Calculated properties

Task: estimate the rSCAN result for Hf2TiVO8 (P2/m) (+4.5% shear strain between [001] and [010]).
Answer: highest spin magnetic moment among all atomic sites 1.020 Bohr magnetons

Task: estimate the r2SCAN result for AgMnSnO4 (Pmc21).
Answer: highest spin magnetic moment among all atomic sites 3.770 Bohr magnetons

Task: estimate the r2SCAN result for Ba₂Mn₃Pd₇O₁₄ (C2/m, #12).
Answer: highest spin magnetic moment among all atomic sites 4.380 Bohr magnetons

Task: estimate the PBEsol result for BaMnPAs (I4/mmm) (at 0.5 GPa).
Answer: highest spin magnetic moment among all atomic sites 2.772 Bohr magnetons

Task: estimate the PBE+U result for K2CoV2O7 (P-421m).
Answer: highest spin magnetic moment among all atomic sites 2.680 Bohr magnetons

Q: What does PBE+U give for NaFeTiO4 (Pnma)?
A: The highest spin magnetic moment among all atomic sites is 4.280 Bohr magnetons.

Task: estimate the PBE result for IrMn (P4/mmm, #123) (uniaxial strain ∥ [110]: -3%) (remark: doubtful).
Answer: highest spin magnetic moment among all atomic sites 1.139 Bohr magnetons

Q: What does HSE06 give for NaLiMn₂Se₄ (Pm, #6)?
A: The highest spin magnetic moment among all atomic sites is 4.359 Bohr magnetons.

Q: What does PBEsol give for VOF (R-3m, #166)?
A: The highest spin magnetic moment among all atomic sites is 1.865 Bohr magnetons.

Task: estimate the PBE+U result for GdMn₄B₄ (P4₂/nmc, #137).
Answer: highest spin magnetic moment among all atomic sites 6.880 Bohr magnetons

Task: estimate the r2SCAN result for La₂FeGaO₆ (R-3, #148) (in the La₂FeAlO₆ lattice).
Answer: highest spin magnetic moment among all atomic sites 4.094 Bohr magnetons

Q: What does PBE+U give for Na₃Mn₂SbO₆ (C2/m, #12)?
A: The highest spin magnetic moment among all atomic sites is 4.600 Bohr magnetons.

Q: What does PBE+U give for SrGdFe₂O₅ (Pmc2₁, #26)?
A: The highest spin magnetic moment among all atomic sites is 6.830 Bohr magnetons.

Task: estimate the HSEsol result for TaVSn₂S₆TeSe (P3m1, #156).
Answer: highest spin magnetic moment among all atomic sites 1.627 Bohr magnetons

Task: estimate the PBE result for FeNi₂Cd₃ (Fd-3m, #227).
Answer: highest spin magnetic moment among all atomic sites 2.860 Bohr magnetons

Q: What does PBE+U give for CaMnF5 (C2/c)?
A: The highest spin magnetic moment among all atomic sites is 3.810 Bohr magnetons.